Calculated properties

amorphous titanium germanium oxide (Ge/(Ti+Ge) = 0.1) by r²SCAN+rVV10 (remark: a learned potential made the glass) -> k_min(300 K) in the Cahill-Pohl model 1.2 W m⁻¹ K⁻¹, Cahill-Pohl lower limit to the thermal conductivity at high T 1.4 W m⁻¹ K⁻¹, longitudinal sound velocity v_l 6.26 km s⁻¹, shear wave speed 3.39 km s⁻¹
amorphous Pb46Ga40Te14 oxide by r²SCAN+rVV10 (remark: a learned potential made the glass; this method failed its lab check; its conductivities tend to be low) -> Allen–Feldman (AF) thermal conductivity at T = 300 K 0.389 W m⁻¹ K⁻¹, thermal diffusivity D at T = 300 K 0.197 mm²/s
amorphous In0.62Ge0.18Sn0.13Zn0.07Ox by r²SCAN+rVV10 (remark: a learned potential made the glass; this method failed its lab check; its conductivities tend to be low) -> AF thermal conductivity at 100 K 0.430 W m⁻¹ K⁻¹, AF thermal conductivity at 150 K 0.556 W m⁻¹ K⁻¹, AF thermal conductivity at 200 K 0.640 W m⁻¹ K⁻¹, AF thermal conductivity at 250 K 0.697 W m⁻¹ K⁻¹, AF thermal conductivity at 400 K 0.785 W m⁻¹ K⁻¹, AF thermal conductivity at 500 K 0.811 W m⁻¹ K⁻¹
amorphous Ge–Te–Se (31 at.% Ge, 50 at.% Te and 19 at.% Se) by r²SCAN+rVV10 (remark: a learned potential made the glass; this method failed its lab check; its conductivities tend to be low) -> AF thermal conductivity at 100 K 0.122 W m⁻¹ K⁻¹, AF thermal conductivity at 150 K 0.127 W m⁻¹ K⁻¹, AF thermal conductivity at 200 K 0.129 W m⁻¹ K⁻¹, AF thermal conductivity at 250 K 0.130 W m⁻¹ K⁻¹, AF thermal conductivity at 400 K 0.131 W m⁻¹ K⁻¹, AF thermal conductivity at 500 K 0.131 W m⁻¹ K⁻¹
amorphous SiH (atomic ratio Si:H = 54:46, ρ = 1.951 g/cm³) by r²SCAN+rVV10 (remark: a learned potential made the glass; this method failed its lab check; its conductivities tend to be low) -> AF thermal conductivity at 100 K 0.317 W m⁻¹ K⁻¹, AF thermal conductivity at 150 K 0.397 W m⁻¹ K⁻¹, AF thermal conductivity at 200 K 0.450 W m⁻¹ K⁻¹, AF thermal conductivity at 250 K 0.488 W m⁻¹ K⁻¹, AF thermal conductivity at 400 K 0.547 W m⁻¹ K⁻¹, AF thermal conductivity at 500 K 0.566 W m⁻¹ K⁻¹
amorphous Ge–As–Te–S (24 at.% Ge, 15 at.% As, 29 at.% Te and 32 at.% S) by r²SCAN+rVV10 (remark: a learned potential made the glass) -> specific heat capacity in the harmonic approximation at 100 K 0.211 J/(g K), specific heat capacity in the harmonic approximation at 150 K 0.257 J/(g K), specific heat capacity in the harmonic approximation at 200 K 0.282 J/(g K), specific heat capacity in the harmonic approximation at 250 K 0.296 J/(g K), specific heat capacity in the harmonic approximation at 300 K 0.305 J/(g K), specific heat capacity in the harmonic approximation at 400 K 0.315 J/(g K)
amorphous Si-Ca-Al-O-N (cation ratio Si:Ca:Al = 57:22:21, N/(N+O) = 0.21) by r²SCAN+rVV10 (remark: a learned potential made the glass) -> optical dielectric constant 2.82, ε_static 7.76
amorphous Al70Si19B11 oxynitride with 36% N by r2SCAN meta-GGA (remark: a learned potential made the glass) -> static k value 7.758
amorphous Hf94Y6 oxide by r²SCAN+rVV10 (remark: a learned potential made the glass; this method failed its lab check; its conductivities tend to be low) -> AF thermal conductivity at 600 K 0.989 W m⁻¹ K⁻¹
amorphous ZrO2, O vacancy, mean over sites by HSE06 hybrid DFT (remark: this method missed its lab check; a learned potential made the glass; only 2 of 12 sites gave a value) -> vertical charge transition level above the VBM, charge 0 to -1 5.39 eV, energy separation from the vertical 0 → -1 level up to the conduction band edge -0.11 eV, vertical charge transition level above the VBM, charge -1 to -2 5.36 eV, energy separation from the vertical -1 → -2 level up to the conduction band edge -0.15 eV
amorphous silicon-tellurium (30 at.% Si and 70 at.% Te) by r²SCAN+rVV10 (remark: a learned potential made the glass; this method failed its lab check; its conductivities tend to be low) -> AF thermal conductivity at 600 K 0.113 W m⁻¹ K⁻¹
amorphous Ge–As–Se (25 at.% Ge, 10 at.% As and 65 at.% Se) by r²SCAN with HSE06's shift (remark: a learned potential made the glass) -> index of refraction at 1550 nm 2.500